Calculated properties

hexagonal Zr3GeN2 (P63/mmc); r²SCAN; shear modulus: 102 GPa; Young's modulus: 260 GPa; Poisson ratio: 0.28; density: 7.14 g/cm³; hydrostatic bulk modulus: 193 GPa; universal anisotropy index: 0.14
monoclinic KYGeS4 (P21); r²SCAN+rVV10; distance to the next valence band: 0.06 eV
rhombohedral Y2SnN (R-3m); r²SCAN; mean Bader basin volume (Y): 15.6 Å³; mean Bader basin volume (Sn): 35.2 Å³; mean Bader basin volume (N): 16.7 Å³
monoclinic ScP3O9 (Cc); r²SCAN; elastic constant (C44): 39.7 GPa; elastic constant (C55): 38.3 GPa; elastic constant (C66): 52.2 GPa; elastic constant (C15): -16.5 GPa; elastic constant (C25): -4.4 GPa; elastic constant (C35): -3.5 GPa
TiTa3Mn8 (P3m1); r²SCAN; nearest neighbours (Mn–Mn): 2.41 Å; nearest neighbours (Ta–Mn): 2.87 Å; nearest neighbours (Ti–Mn): 2.87 Å
monoclinic Y2AlSiC (P21/m); r²SCAN; unscreened plasma energy of free electrons: 2.72 eV; least unscreened plasma energy over polarisations: 1.82 eV; lowest plasmon: 15.21 eV; sunlight absorbed by an opaque piece: 56 %; daylight through a 10 nm film: 30 %; width of hyperbolic range: 0.00 eV
tetragonal Ta2VAu2 (I4/mmm); r²SCAN; magnetic moment: 0.00 μB/atom
tetragonal Ti2Mn2RhIrGe2 (P-4m2); r²SCAN; magnetic moment: 0.00 μB/atom
tetragonal Cs2NbI5Br (I4mm); r²SCAN+rVV10; mean spins with what they induce (Nb): 1 μB
CuTa2Te4 (Pm); r²SCAN; states at the Fermi level per eV per atom of its element (Cu 3d): 0.15; states at the Fermi level per eV per atom of its element (Ta 5d): 0.82; states at the Fermi level per eV per atom of its element (Te 5s): 0.010; states at the Fermi level per eV per atom of its element (Te 5p): 0.25
cubic AgV4S8 (F-43m); r²SCAN; formation energy: -0.95 eV/atom
scheelite-type UGeO4; r²SCAN+U shifted to the HSE06 gap; onset of direct absorption at 1 per μm: 3.07 eV; calculated onset above band gap: 0.01 eV; onset of direct absorption at 10 per μm: 3.51 eV; direct absorption at 589 nm: 0.00 per μm; efficiency of an ideal solar cell 0.5 μm thick by direct absorption: 3.5 %
monoclinic Cu3SnSe3S (Cm); r²SCAN; colour CIELAB (L*): 54; colour CIELAB (a*): 2; colour CIELAB (b*): -1; colour CIELAB (C*): 2
orthorhombic TaFeIrPt (Pmmm); r²SCAN+SOC; orbital moments (spins along a, Ir): 0.004 μB; orbital moments (spins along a, Pt): 0.002 μB
orthorhombic BaMgGaAl2 (Imm2); r²SCAN; states at the Fermi level per eV per atom of its element (Ba 5d): 0.53; states at the Fermi level per eV per atom of its element (Ga 4s): 0.019; states at the Fermi level per eV per atom of its element (Ga 4p): 0.41; states at the Fermi level per eV per atom of its element (Al 3p): 0.32
orthorhombic Ag3Au (Pmmn); r²SCAN; states at Fermi level with spin-orbit coupling: 0.27 per eV per atom